Simulation summary

According to RPBE, Si substituting for Al at the (101)[010] symmetric tilt grain boundary in θ-CuAl2 (one solute atom per 0.92 nm²) (remark: not checked against measurements; a lower structure of the clean boundary exists) has a segregation energy from a substitutional site in bulk CuAl2 (negative if bound) (most stable site) of -0.03 eV.